DFT results

At the rev-vdW-DF2 level, a single P-for-Si substitution 5.0 Å under the mixed Si–Ti termination of TiSi(210) (lattice parameters b < c < a) shows a P height above the topmost atoms of the clean surface of -4.98 Å, a P off-centering distance of 0.02 Å, a nearest-neighbor P–Si distance of 2.42 Å, a nearest-neighbor P–Ti distance of 2.52 Å, a QTAIM charge of P of -1.59 e and a maximum displacement of the host atoms of 0.05 Å.

At the rev-vdW-DF2 level, the band of the symmetric C-H stretch of CH3 bonded to Si (3 modes per cell) at the reacting site before the step O-SiMe3* + WF6 → O-WF5* + SiMe3F (earlier: SiMe3(NMe2) binds at O-H and loses NMe2 as HNMe2) on α-cristobalite SiO2(101) with 4.9 single silanols per nm² (1.6 nm² cell) shows a d_avg of the bonds involved in the stretching mode of 1.103 Å.

According to r2SCAN with semicore states, an O atom (bonded to 4 In at 2.07 to 2.17 Å) in In₂O₃ (amorphous) (melt-quench model no. 5, without defects) (remark: such values missed their lab check; a learned potential made the glass) has a C_Q(¹⁷O) of 2.20 MHz.

At the r2SCAN level, an O atom (neighbours Ga at 1.89 Å (which has 4 O), Ga at 1.97 Å (4 O), In at 2.20 Å (5 O); 1.97 Å from the defect) at an O vacancy (charge +2; the missing O was bonded to 1 In and 2 Ga; nearest metals Ga at 2.0 Å, In at 2.0 Å, Ga at 3.0 Å, Ga at 3.1 Å and Ga at 3.5 Å) in amorphous In-Ga-Zn oxide (In:Ga:Zn = 2:3:1) (remark: such values missed their lab check; a learned potential made the glass; the sign means little, as η is near 1) shows a C_Q(¹⁷O) of 5.95 MHz and an asymmetry ηQ of the quadrupole coupling tensor of 0.88.

At the ωB97M-V//r2SCAN+rVV10 level, MeOH adsorbed on bare α-Al2O3(1-102) (molecularly adsorbed at 0.82 per nm²) shows an electronic adsorption energy ΔE_ads, exothermic negative of -1.76 eV.

According to HSE06 ΔSCF on r2SCAN geometries, Ga on Ge's site next to P on Ge's site in diamond-cubic Ge [Fd-3m] (at the measured lattice, charge 0, atom: Ga with 1 P at 2.41 Å and 3 Ge at 2.43 to 2.44 Å, part of the defect) (remark: such values missed their lab check, which had only other elements; one k-point can split like atoms by about 0.3 eV) has a Ga 2p XPS chemical shift vs. Ga on the Ge site (q = -1) of 0.56 eV.

At the r2SCAN+rVV10//rev-vdW-DF2 level, N(CH₃)₃ adsorbed on η2-CuAl(001) terminated by Al and Cu (axes b < c < a) (remark: the same calculation in rev-vdW-DF2 missed its lab check) shows an adsorbate binding energy (negative = attractive) of -1.38 eV and a formation energy relative to CH₄(g), NH₃(g) and H₂(g) of 1.58 eV.

According to TASK on r2SCAN+rVV10 geometries, 2H-MoSe₂ (P63/mmc) substitutionally doped with fluorine to 6.7×10²⁰ cm⁻³ (2.08% of the selenium sites) (no SOC, bulk layered, periodic neutral dopants at the undoped r2SCAN+rVV10 lattice constants, m site) (remark: not checked against measurements; another form is close in energy, and other methods may prefer it) has an energy of the conduction valley at 0.25 along K→H above the CBM, undoped host of 0.033 eV, a Δ(E_valley − E_CBM) on doping for the conduction valley at fraction 0.25 from K toward H of -0.043 eV, an undoped-host depth of the valence-band extremum at K below the valence-band edge of 0.329 eV and a change on doping in the depth of the valence valley at K below the valence band edge of 0.006 eV.

At the PBEsol on r2SCAN+rVV10 geometries level, a shorted metal-ferroelectric-metal structure of Pca2_1 Hf₀.₅Zr₀.₅O₂(001) with Ta-terminated TaN(111) as top and bottom electrodes (8 cation planes thick, ordered alloy, rock-salt TaN strained to fit the film, abrupt single-domain model, polarization counted from cubic fluorite, with 1/2 O added and 1/2 H added for each outermost cation at its top interface, polarized toward the top interface) (remark: not checked against measurements; an electrode reconstructed) shows an electric field across the film thickness (negative when opposing the polarisation) of 1.7 MV/cm.

At the PBEsol ΔSCF on r2SCAN+rVV10 geometries level, a surface Co atom (bonded to 9 Co, and to Cl of the adsorbate; 0.1 Å above the adsorbate-free surface's top heavy atom; one of 5 alike) beside the adsorbed product of the step TiCl4 → TiCl3* + Cl* on bare Co(0001) (coverage 1.19 per nm²) (remark: its lab check passed, but had no case like this; its calibration, in a metal, may not carry over; the product may have lower forms; about the mean of a spin-split line) shows a BE(Co 2p3/2) relative to the Fermi edge with single-line experimental calibration of 778.14 eV.

According to PBEsol ΔSCF on r2SCAN+rVV10 geometries, a Si atom (in C6H16NSi; bonded to 2 H and N, and to O of the surface) of reacted SiH3(NiPr2) (split into C6H16NSi (on Hf and O) and H (on Hf)) on bare monoclinic-phase HfO₂ (001) substrate (adsorbate coverage of 0.95 per nm²) (remark: its lab check passed, but had no case like this; the surface is metastable, as it has a lower form; other products may be lower) has an EB(Si 2p3/2) (adsorbate-free surface E_vac = 0, calibrated to one experimental line) of 107.02 eV.

According to PBEsol on r2SCAN geometries, nickel diffusion via vacancies in cubic HfC [Fm3̄m] (Hf sublattice, paired with V_Hf, rich limits at the elemental references or the onset of spontaneous vacancy formation, other compounds not considered) (remark: the same calculation in r2SCAN missed its lab check; a lower path may be missing; diffusion in real samples may be far faster) has a diffusion activation energy at the equilibrium vacancy concentration under Hf-rich conditions of 10.53 eV and a diffusion activation energy at the equilibrium vacancy concentration under C-rich conditions of 9.31 eV.

According to LDA, 8-formula-unit perovskite BaTiO₃ supercell with 4 K for Ba and 4 Nb for Ti (single SQS, fully relaxed, space group Cc, pseudocubic a ≤ b ≤ c) (remark: not checked against measurements) has an a-axis length of 3.951 Å, a lattice constant b of 3.968 Å, a lattice parameter c of 3.968 Å, a cell volume per formula unit of 62.20 Å^3, a ⟨B–X–B⟩ angle (B = octahedral cation, X = bridging anion) of 175.3 ° and a greatest deviation of any interaxial angle from 90° of 0.1 °.

According to r2SCAN with HSE06 band edges, a gold interstitial (Auᵢ) in monoclinic ScAl₇N₈ [Cm] (ordered phase of the alloy) (remark: a lower state may be missing; such peaks were too low in GaN) has a peak emission energy Eem for hole capture at charge -1 (if radiative) of 3.03 eV.

At the HSE06 level, the nitrogen-hydrogen pair (N_As–Hᵢ) in zinc blende GaAs [F4̄3m] (charge 0, spin 1/2, about C3v symmetry, nucleus: As with 4 Ga at 2.43 to 2.45 Å, 2.43 Å from the atom with the most spin, mean of 3 alike) shows an eQV_zz/h at the ⁷⁵As nucleus of 6.36 MHz, an asymmetry of the EFG tensor of 0.21, a Voronoi atomic spin population ρ of 0.050 electrons, an atomic s spin population ρs (PAW sphere) of 0.003 electrons, a spin-up minus spin-down p occupation in the atom's PAW sphere of 0.018 electrons and a d-projected spin magnetization within the atom's PAW sphere of 0.003 electrons.

According to HSE06, a •N≡Ga3 dangling bond with an added H, near the interface of Si₃N₄ on polar-face GaN (1.1 Å inside GaN from interface 2, Si₃N₄/GaN on the (0001̄) N face) (remark: one site in one model; a lower structure may be missing; not checked against measurements) has a ΔE(passivation) with H₂ molecules as the source or sink of atoms, for εF at midgap in GaN (negative values exothermic) of -2.40 eV.